According to DFT-HSE06, the (100) surface plane of Al₂Zn₃Mg₂ [#12] (9.1 Å thick) has a calculated E_gap of 0.00 eV.

According to DFT (LDA), the (10-10) surface plane of Bi₂In₆Co [#189] (13.8 Å thick) (remark: doubtful: it includes the strain energy of another functional's geometry) has a surface energy per unit area of 0.47 J/m^2.

According to DFT-r2SCAN, neutral Sc on the In site (ScIn) in InAu₃Sc₂ [#164] (36 atoms/cell) has an average outward displacement of the defect's nearest neighbors of -0.051 Å and a maximum host-atom displacement of 0.139 Å.

At the DFT-PBEsol level, a neutral Sn-on-Ge antisite in a sheet of Ge2SnF8 (33-atom cell, from the pure elements) shows an E_form of -0.67 eV.

According to DFT-r2SCAN, the (110) surface of TiNbSi4 [F222] (8.3 Å film) has an electronic density of states near the Fermi level (within about 0.2 eV) of 0.415 states/eV per atom.

According to DFT-PBEsol, Ni₂Pt₅Co₂Fe [#123] has a V/N of 13.0 A^3/atom.

According to PET-MAD-S 1.6 (machine-learned potential), Cd₃Mg₂STe₄ [#160] has a formation enthalpy of -0.83 eV/atom.

According to PBEsol+D3(BJ), the (100) surface plane of zinc diphosphide [#33] (4.6 Å thick) has an IP of 5.06 eV.

At the MACE-MPA-0 (machine-learned potential) level, a neutral Sb vacancy (VSb) in In₅As₃Sb₂ [#12] (pure-element reservoirs, 30-atom supercell) shows an E_form of 0.03 eV.

At the SCAN+rVV10 level, Ta2CrS6 [P-31m] shows an electronic density of states near the Fermi level (within about 0.4 eV) of 0.312 states/eV per atom, a spin polarization near the Fermi level of -54.47 %, a largest single-site spin moment (m_max) of 2.642 Bohr magnetons and a formation energy referenced to the P-3m1 phases of TaS₂ and CrS₂ of -169.0 meV/atom.

At the DFT-HSE06 level, a Si dopant on a Ni site (SiNi) in NiLaSrO₄ [#107] (1/5 substitution) shows an electronic density of states near the Fermi level (within about 0.4 eV) of 0.048 states/eV per atom, a spin polarization near the Fermi level of 100 %, a net magnetic moment of the simulation cell (spin only) of 5 Bohr magnetons and a largest single-site spin moment (m_max) of 1.292 Bohr magnetons.

At the DFT-HSE06 level, Al₂GaInB₂Sb₆ [#1] shows a calculated E_gap of 0.47 eV.

At the r2SCAN+SOC level, Zn substituting for Cu in Ca3Cu4Ga4 [I-43m] (1 in 16) shows an electronic density of states near the Fermi level (within about 0.4 eV) of 0.406 states/eV per atom.

According to HSE12, the (10-10) surface plane of KCs₂I₃ [#164] (13.6 Å thick) has a calculated E_g^dir of 4.292 eV.

At the DFT-PBEsol level, Fe₃LaGe₂ [#194] shows an electronic density of states near the Fermi level (within about 0.4 eV) of 0.838 states/eV per atom, a spin polarization near the Fermi level of -22.08 % and a largest single-site spin moment (m_max) of 2.476 Bohr magnetons.

According to DFT-r2SCAN, Al₂Ga₂PtIr₃Zr₄ [#44] has an average distance between Ir and its 11 nearest neighbours of 2.893 Å.